Formula	Space group	Theory	Modulus of rigidity [GPa]	E-modulus [GPa]	Poisson's ratio ν	ρ_calc [g/cm³]	Incompressibility K [GPa]	Universal anisotropic index
cubic ZnGaCr4S8 (zinc gallium chromium sulfide)	F-43m, No. 216	DFT (r2SCAN)	43.6	112	0.28	3.96	86.3	0.22
rhombohedral intermetallic Fe4Co3	R-3m, No. 166	DFT (r2SCAN)	107	271	0.27	8.33	196	0.65
rhombohedral Hf2GaN (hafnium gallium nitride)	R3m, No. 160	DFT (r2SCAN)	112	275	0.23	11.9	168	0.06
B2 YAu	Pm-3m	DFT (r2SCAN)	34.8	93.0	0.34	10.3	95.2	0.00
orthorhombic intermetallic Ca2PdCuAl4	Amm2, No. 38	DFT (r2SCAN)	43.5	105	0.21	3.80	56.1	0.71
orthorhombic intermetallic BaMg5Pt2	Immm, No. 71	DFT (r2SCAN)	22.9	59.1	0.29	5.72	46.1	0.34
tetragonal MnPt5Ge (manganese platinum germanide)	P4/mmm, No. 123	DFT (r2SCAN)	78.4	209	0.33	16.7	210	0.37
monoclinic Fe6NiGe (iron nickel germanide)	C2/m, No. 12	DFT (r2SCAN)	47.1	129	0.37	8.14	164	8.1
Ba2CaO3	P-3m1	DFT (r2SCAN)	42.1	108	0.29	5.39	83.8	0.11
orthorhombic intermetallic NbRuRhAu	Pmmm, No. 47	DFT (r2SCAN)	121	313	0.29	13.5	248	0.53
BiSiF7	P21	DFT (r2SCAN)	31.4	77.5	0.23	5.18	45.1	2.1
cubic Mg2Ni6C (magnesium nickel carbide)	Fm-3m, No. 225	DFT (r2SCAN)	80.4	209	0.30	6.94	173	0.52